Calculated properties

Crystal & Space group & System & Method & Remark & H − HB1 [meV per atom] \\
\hline
rhombohedral GeSe & - & at 2 GPa & GGA-PBE & - & -9.200 \\
hexagonal VN & P63mc & at 9 GPa & GGA-PBE & doubtful: it includes the strain energy of another functional's geometry & 265.7 \\